First-principles data

formula & case & functional & remark & result \\
\hline
α-cristobalite SiO$_{2}$(101) with a surface F concentration of 4.9 × 10¹⁴ atoms/cm² & etch step (*O)SiF3 + COF2(g) → *OCOF + SiF4(g) (COF2 breaking the last Si-O back bond; once the site has reacted with 2 HF), cell area 1.63 nm² & HSE06-D3(BJ)//r²SCAN+rVV10 with a ωB97M-V cluster correction & not checked against measurements; a better way to the gas may need less & energy required to desorb the volatile reaction product 0.28 eV \\
Ir(111) with 3.9 F/nm² on the terrace & etch step *IrF + *F → IrF2(g) (the Ir is an adatom, and takes F from the terrace), 1.02 nm² supercell & rev-vdW-DF2//r²SCAN+rVV10 & not checked against measurements; its electronic state is in doubt; the open-shell product is less sure; the product is barely a minimum & desorption energy of the gaseous reaction product 3.75 eV \\
hydrogen-terminated Ge(001)-2×1 surface, in-plane strain +1.5% (positive = tensile) & reaction H* + H* → H2(g) (recombinative desorption; both atoms leave one Ge atom) with both atoms from the first of two neighbouring top atoms that aren't dimerised (GeH-H and GeH-H), 2.64 nm² supercell & HSE06-D3(BJ)//r²SCAN+rVV10 & not checked against measurements; includes a rearrangement after desorption & energy cost of desorbing the gaseous product from the surface -0.02 eV \\
Re(0001) with 1.0 Br/nm² on the terrace & etch step *ReBr2 + *Br → ReBr3(g) (the Re is an adatom, and takes Br from the terrace), 1.05 nm² supercell & rev-vdW-DF2//r²SCAN+rVV10 & not checked against measurements; the open-shell product is less sure & desorption energy of the gaseous reaction product 5.70 eV; negative of the adsorption energy of the gaseous product in its most stable adsorbed form found 5.84 eV \\
Co(0001) with 4.8 I/nm² on the terrace & etch step *CoI + *I → CoI2(g) (the Co is an adatom, and takes I from the terrace), 0.84 nm² supercell & r²SCAN+rVV10 & not checked against measurements; other bonds change too; the open-shell product is less sure & desorption energy of the gaseous reaction product 2.98 eV; negative of the adsorption energy of the gaseous product in its most stable adsorbed form found 3.23 eV \\
Si(100)-(2×1), with one OH and one H on each dimer, and every OH on the same side of the row & reaction O-H* + GaMe3 → O-GaMe2* + CH4 (first ligand exchange), 1.18 nm² cell & rev-vdW-DF2//r²SCAN+rVV10 & not checked against measurements; includes a rearrangement after desorption & energy cost of desorbing the gaseous product from the surface -0.09 eV \\
otherwise H-covered GaN(0001), with one Al atom in the nearest like top site that isn't bonded to the site & reaction NH3(g) + CH3* → NH2* + CH4(g) (exchange with a surface group; the molecule's H atom bonds to the surface group's C atom, and the rest of the molecule stays on the surface) at a surface Ga atom, H on three top atoms in four, a neighbouring Ga bears H, 1.05 nm² cell & rev-vdW-DF2//r²SCAN+rVV10 & not checked against measurements; includes a rearrangement after desorption & energy cost of desorbing the gaseous product from the surface -0.24 eV \\
clean anatase TiO$_{2}$ (101) slab & etch step *OH + *OH → *O + H2O(g) (H2O forming from OH and a neighbouring OH; once the site has reacted with 2 HCl), 1.16 nm² supercell & HSE06-D3(BJ)//r²SCAN+rVV10 & not checked against measurements & desorption energy of the gaseous reaction product 0.69 eV \\
Si$_{0.5}$Ge$_{0.5}$(100)(2×1) with one Cl per dimer atom & etch step (*Ge)GeCl3 + Cl(g) → *Ge• + GeCl4(g) (Cl• breaking the last Ge-Ge back bond; once the site has reacted with 2 Cl2), initial bond lengths of one Ge at the site: Ge–Cl 2.17, 2.17 and 2.18 Å, Ge–Ge 2.57 Å, 1.22 nm² surface cell & rev-vdW-DF2//r²SCAN+rVV10 & not checked against measurements; includes the strain of a crowded layer; one random arrangement of the alloy & desorption energy of the gaseous reaction product 0.33 eV \\
amorphous Ta$_{2}$O$_{5}$ with 4.7 OH groups per square nanometer & reaction O-H* + O-Hf(NMe2)3* → (O)2Hf(NMe2)2* + HNMe2 (later ligand exchange; following O-H* + Hf(NMe2)4 → O-Hf(NMe2)3* + HNMe2; the grafted Hf is bonded to one O and one OH of the surface), 1.27 nm² supercell & RPBE//r²SCAN+rVV10 & not checked against measurements; one patch of a glass that a learned potential made & energy cost of desorbing the gaseous product from the surface 0.84 eV \\
Rh(111) with 1.0 Br/nm² on the terrace & etch step *RhBr2 + *Br → RhBr3(g) (the Rh is an adatom, and takes Br from the terrace), 0.99 nm² supercell & r²SCAN+rVV10 & not checked against measurements; r2SCAN+rVV10's magnetism here may be an artefact; the open-shell product is less sure; the product is barely a minimum & desorption energy of the gaseous reaction product 5.75 eV \\
H/Si(001)-(2×1) with one subsurface P atom under the active site & reaction H(g) + H* → H2(g) (abstraction by a radical) at a surface Si atom, 2.36 nm² supercell & HSE06-D3(BJ)//r²SCAN+rVV10 & not checked against measurements & energy cost of desorbing the gaseous product from the surface 0.08 eV \\
LaF3(0001) & ligand transfer F* + SiHCl(CH3)2 → Cl* + SiHF(CH3)2, which hands Cl to a top La atom (originally bonded to 9 F), 1.33 nm² cell & RPBE//r²SCAN+rVV10 & not checked against measurements; includes a rearrangement after desorption & desorption energy of the gaseous reaction product -1.05 eV \\
Nb(110) with 0.8 Cl/nm² on the terrace & etch step *Nb + *Cl → NbCl(g) (the Nb is an adatom, and takes Cl from the terrace), 1.23 nm² supercell & RPBE//r²SCAN+rVV10 & not checked against measurements; its electronic state is in doubt; the open-shell product is less sure & desorption energy of the gaseous reaction product 4.59 eV \\
hydroxylated m-ZrO$_{2}$(001) [7.5 bridging OH nm⁻²] & etch step *Zr + *OH + HF(g) → *Zr-F + H2O(g) (HF turning OH into H2O), 1.07 nm² supercell & HSE06-D3(BJ)//r²SCAN+rVV10 & not checked against measurements; a better way to the gas may need less & desorption energy of the gaseous reaction product 0.54 eV \\
bare AlN(10-10) & etch step *NH2 + *NH → *N + NH3(g) (NH3 forming from NH2 and a neighbouring NH; once the site has reacted with 3 HF), 0.93 nm² cell & HSE06-D3(BJ)//r²SCAN+rVV10 & not checked against measurements; a better way to the gas may need less & desorption energy of the gaseous reaction product 2.15 eV \\
Ru(0001), with a quarter layer of O in hcp hollows (2×2) & etch step *Ru + *OH + HF(g) → *Ru-F + H2O(g) (HF turning OH into H2O; once the site has reacted with 1 HF), 1.01 nm² cell & r²SCAN+rVV10 & not checked against measurements; a better way to the gas may need less & desorption energy of the gaseous reaction product 1.55 eV \\
InP(001)-2×2:H & reaction Ga(C2H5)3(g) + H* → Ga(C2H5)2* + C2H6(g) (exchange with a surface group; the molecule's C atom bonds to the surface group's H atom, and the rest of the molecule stays on the surface) at a surface P atom, every dimer bearing a single H, lateral cell area of 1.39 nm² & HSE06-D3(BJ)//r²SCAN+rVV10 & not checked against measurements; includes a rearrangement after desorption & energy cost of desorbing the gaseous product from the surface -0.11 eV \\
hydroxylated monoclinic-phase HfO$_{2}$ ($\bar{1}$11), OH site density 2.3 per nm² terminal plus 2.3 per nm² bridging & reaction O-H* + GaEt3 → O-GaEt2* + C2H6 (first ligand exchange), 1.31 nm² supercell & r²SCAN+rVV10 & not checked against measurements; includes a rearrangement after desorption; other bonds change too & energy cost of desorbing the gaseous product from the surface -0.70 eV \\
Au(111) with 7.7 F/nm² on the terrace & etch step *AuF + *F → AuF2(g) (the Au is an adatom, and takes F from the terrace), 1.16 nm² supercell & r²SCAN+rVV10 & not checked against measurements; the open-shell product is less sure & desorption energy of the gaseous reaction product 2.20 eV; negative of the adsorption energy of the gaseous product in its most stable adsorbed form found 2.28 eV \\
W(110) with 5.3 Cl/nm² on the terrace & etch step *WCl3 + *Cl → WCl4(g) (the W is an adatom, and takes Cl from the terrace), 1.13 nm² supercell & RPBE//r²SCAN+rVV10 & not checked against measurements; a structure isn't fully relaxed; the open-shell product is less sure & negative of the adsorption energy of the gaseous product in its most stable adsorbed form found 2.77 eV \\
β-Si3N4(0001) with 6.0 NH2 and 6.0 NH per nm² & reaction N-H* + Zr(NEtMe)4 → N-Zr(NEtMe)3* + HNEtMe (first ligand exchange), 1.50 nm² cell & HSE06-D3(BJ)//r²SCAN+rVV10 & not checked against measurements; includes a rearrangement after desorption & energy cost of desorbing the gaseous product from the surface -0.20 eV \\
Ru(0001) surface covered by disordered RuO$_{2}$ with 3.8 OH/nm² (Ru native-oxide model) & reaction O-H* + TiCl4 → O-TiCl3* + HCl, surface cell area 1.57 nm² & r²SCAN+rVV10 & not checked against measurements; one patch of a glass that a learned potential made; other bonds change too & reaction energy for desorption of the gaseous product 0.31 eV \\
GaN(0001), with three Cl for every four top Ga atoms & etch step *GaCl2 + *N + HF(g) + HF(g) → *GaCl2-F + *N-H + HF(g) (HF splitting its H-F bond over GaCl2 and N, with a second HF as the proton's relay), 1.05 nm² supercell & rev-vdW-DF2//r²SCAN+rVV10 & not checked against measurements; a better way to the gas may need less; other bonds change too; the polar slab has an unscreened field; the product isn't quite the equation's & desorption energy of the gaseous reaction product 0.09 eV \\